Calculations on Ba2PtAuAs2 (space group P-6m2) with r2SCAN+rVV10 yield a V_zz(Ba) of -5.86 ×10²¹ V/m², an asymmetry parameter of the electric field gradient at Ba of 0.00, a magnitude of C_Q(Ba) of 33.4 MHz and a maximum barium nuclear quadrupole resonance (NQR) frequency of 16.7 MHz.

Calculations on CrFO4S (space group C2/c, No. 15) with r2SCAN+U yield a m*_DOS (electrons) of 2.7 m_e, a 300 K effective density of conduction-band states N_C of 1.1e+20 per cm³, an energy separation to the next conduction band of the same spin of 0.09 eV, a hole effective mass m_h* of 5.4 m_e, a density of states effective mass of holes of 10 m_e and an effective density of states in the valence band at 300 K of 8.1e+20 per cm³.

Calculations on NiPt12Zn3 (space group P4/mmm, No. 123) with r2SCAN meta-GGA yield a shortest Ni–Pt distance of 2.72 Å, a nearest-neighbour Pt–Pt distance of 2.72 Å and a shortest Pt–Zn distance of 2.74 Å.

With r2SCAN+U, we obtain for AgCoF6Ni (space group C2/c, No. 15) a shear modulus G of 17.3 GPa, a Young's modulus of 47.1 GPa, a Poisson's coefficient ν of 0.36, a density ρ of 4.73 g/cm3, a bulk modulus under hydrostatic loading of 46.8 GPa and a universal anisotropy factor A_U of 1.5.

With r2SCAN meta-GGA, we obtain for Ca3Cu2Zn2Sb4 (space group P-3m1) a bulk modulus divided by modulus of rigidity of 1.99, a longitudinal elastic wave velocity (v_l) of 4.11 km/s, a transverse sound velocity of 2.25 km/s, an average speed of sound of 2.51 km/s, a Debye temperature T_D of 258 K and an amorphous limit of the lattice thermal conductivity of 0.57 W/(m·K).

Calculations on Pr2Se5U (space group Pnma, No. 62) with r2SCAN+rVV10 yield an elastic constant C44 of 40.8 GPa, an elastic constant C55 of 33.7 GPa and an elastic constant C66 of 36.7 GPa.

With r2SCAN meta-GGA, we obtain for N3Sc2Y (space group P-3m1, No. 164) a bulk modulus K of 195 GPa.

Calculations on ZrFe4Pt (space group F-43m) with r2SCAN meta-GGA yield a heat of formation of -0.29 eV per atom.

Calculations on ErRb3Sm2Te6 (space group C2/m, No. 12) with r2SCAN+rVV10 yield an energy spacing of the two uppermost valence bands of 0.00 eV.

With r2SCAN+U+rVV10 shifted to the HSE06 gap, we obtain for CrF5 (chromium pentafluoride) (space group P2_1, No. 4) a RI (long-wavelength limit) of 1.78, an optical permittivity ε_opt of 3.15, a refractive index at a wavelength of 589 nm of 1.83, a birefringence Δn at long wavelengths of 0.140, a birefringence Δn at 589 nm of 0.159 and an Abbe number V_d of 18.

Calculations on TlBa2LaCu2O7 (space group Pmm2) with r2SCAN+U yield an energy above hull (E_hull) of 0.0 meV/atom, a density ρ of 7.30 g/cm3 and a DFT+SOC formation energy of -2.107 eV per atom.

With r2SCAN+rVV10, we obtain for BaScSe2 (space group R-3m, No. 166) a Drude plasma energy ħΩ_p of 3.79 eV, a Fermi-surface rms average of v_F of 5.35 ×10⁵ m/s, a ρλ of 19.2 ×10⁻¹⁶ Ω m², a minimum plasma frequency of 3.63 eV, a largest intraband plasma frequency of 3.86 eV and a resistivity–mean free path product along the best axis of 18.6 ×10⁻¹⁶ Ω m².

With r2SCAN meta-GGA, we obtain for Au4Ga4Mg5 (space group I4/m, No. 87) an electronic density of states N(E_F) with SO coupling of 0.30 per eV per atom.

With r2SCAN meta-GGA, we obtain for GaIr2Ni5Si2 (space group P4/mbm, No. 127) a resistivity–mean free path product along the worst axis of 28.7 ×10⁻¹⁶ Ω m² and a current spin polarisation P of -5 %.

With r2SCAN meta-GGA, we obtain for La3Ni7Cu2 (space group R-3m) a Drude plasma energy ħΩ_p of 2.82 eV, a Fermi-surface rms average of v_F of 2.78 ×10⁵ m/s, a ρλ of 18.5 ×10⁻¹⁶ Ω m², a minimum plasma frequency of 2.41 eV, a largest intraband plasma frequency of 3.51 eV and a resistivity–mean free path product along the best axis of 13.2 ×10⁻¹⁶ Ω m².

Calculations on CeCl6CsRb2 (space group P2_1/c, No. 14) with r2SCAN+U yield an average Bader charge of Cs of 0.88 e, an average Bader charge of Rb of 0.88 e, an average Bader charge of Ce of 2.10 e and an average Bader charge of Cl of -0.79 e.

Calculations on CrGaMgS4 (space group Imma, No. 74) with r2SCAN+SOC yield a magnetocrystalline anisotropy K of 0.016 MJ/m³ and a magnetic anisotropy ΔE of 0.013 meV per magnetic atom.

Calculations on ScNiAl5 (space group P4/mmm) with r2SCAN meta-GGA yield a shear modulus G of 77.0 GPa, a Young's modulus of 186 GPa, a Poisson's coefficient ν of 0.21, a density ρ of 3.52 g/cm3, a bulk modulus under hydrostatic loading of 106 GPa and a universal anisotropy factor A_U of 0.16.

Calculations on CsO4Pb2 (space group R3m, No. 160) with r2SCAN shifted to the HSE06 gap yield an E_onset (direct absorption, α = 1/μm) of 2.80 eV, a theoretical absorption onset energy minus bandgap of 0.05 eV, an E_onset (direct absorption, α = 10/μm) of 3.33 eV, an α_direct at λ = 589 nm of 0.00 per μm and a photovoltaic efficiency limit of a 0.5 μm film from direct optical transitions of 6.9 %.

Calculations on the 121Sb Mössbauer spectrum of Zr4SnSb7 (space group Pm) with r2SCAN meta-GGA yield a site-averaged isomer shift δ_IS (rel. to InSb) of 0.08 mm/s.

Calculations on BaZn2(BO3)2 (space group P212121) with r2SCAN meta-GGA yield an average Bader charge of Ba of 1.68 e, an average Bader charge of Zn of 1.34 e, an average Bader charge of B of 2.41 e and an average Bader charge of O of -1.53 e.

With r2SCAN meta-GGA, we obtain for Th3P4 (thorium(IV) phosphide) (space group I-43d, No. 220) a per-atom electron population of the occupied Th(6d) states of 2.5, a per-atom electron population of the occupied Th(5f) states of 0.6, a normalized first moment of the occupied Th 5f projected density of states about the VBM of -1.45 eV, a per-atom electron population of the occupied P(3p) states of 3.6 and a normalized first moment of the occupied P 3p projected density of states about the VBM of -2.07 eV.

With r2SCAN+rVV10, we obtain for Ce2LaRb3Te6 (space group C2/m, No. 12) a shortest Ce–Te distance of 3.22 Å, a shortest La–Te distance of 3.24 Å and a shortest Rb–Te distance of 3.64 Å.

With r2SCAN+rVV10, we obtain for Te2Yb (space group P4/nmm, No. 129) a mean atoms-in-molecules (AIM) basin volume for Yb of 16.9 Å³ and a mean atoms-in-molecules (AIM) basin volume for Te of 35.0 Å³.

With r2SCAN meta-GGA, we obtain for PdPtZn (space group Cm, No. 8) a shortest Pd–Zn distance of 2.59 Å and a shortest Pt–Zn distance of 2.59 Å.

With r2SCAN meta-GGA, we obtain for Hf2N4Zr (space group Cmcm, No. 63) a bulk modulus divided by modulus of rigidity of 1.77, a longitudinal elastic wave velocity (v_l) of 6.57 km/s, a transverse sound velocity of 3.73 km/s, an average speed of sound of 4.15 km/s, a Debye temperature T_D of 540 K and an amorphous limit of the lattice thermal conductivity of 1.5 W/(m·K).

With r2SCAN shifted to the HSE06 gap, we obtain for K3NO3 (space group I4cm, No. 108) a theoretical absorption onset energy minus bandgap of 0.08 eV, an E_onset (direct absorption, α = 10/μm) of 1.49 eV, an α_direct at λ = 589 nm of 21 per μm and a photovoltaic efficiency limit of a 0.5 μm film from direct optical transitions of 22.7 %.

Calculations on Mn5O18Te3Zn4 (space group C2/c, No. 15) with HSE06 hybrid DFT yield a theoretical E_g (direct) of 1.95 eV and a theoretical band gap including spin-orbit coupling of 1.95 eV.

Calculations on AlNb6Rh (space group Pm-3, No. 200) with r2SCAN meta-GGA yield an interband contribution to ε_2 at 3 eV of 17 and an interband contribution to ε_2 at 5 eV of 11.

Calculations on AsSe4Ti (space group C2/m, No. 12) with r2SCAN+rVV10 yield a perceptual lightness L* of 67, an a* of 4, a color parameter b* of 4 and a colour coordinate C* (CIELAB) of 6.

With r2SCAN meta-GGA, we obtain for Ag6GeMg (space group P4/mmm, No. 123) a magnitude of C_Q(Ge) of 8.82 MHz and a maximum germanium nuclear quadrupole resonance (NQR) frequency of 1.47 MHz.

Calculations on YbFe4P12 (space group Im-3) with r2SCAN meta-GGA yield a reflectivity at 450 nm of 47 %, a reflectivity at 550 nm of 46 %, a reflectivity at 633 nm of 43 % and a reflectivity at 650 nm of 43 %.